At the vdW-DF-cx level, the (001) surface of VW2 (I4/mmm) (18.5 Å film) shows a density of states within about 0.2 eV of the Fermi energy of 0.953 states/eV per atom.

According to r²SCAN, CoNi (C2/m) has a density of states within about 0.2 eV of the Fermi energy of 0.880 states/eV per atom, an average band velocity magnitude at E_F of 3.318 10⁵ m/s, a degree of spin polarisation around E_F of -71.67 % and a highest spin moment of any atom of 1.888 μ_B. In experiments on CoNi (Fm-3m), the ordered moment is 1.8 μB (for Co, neutron diffraction).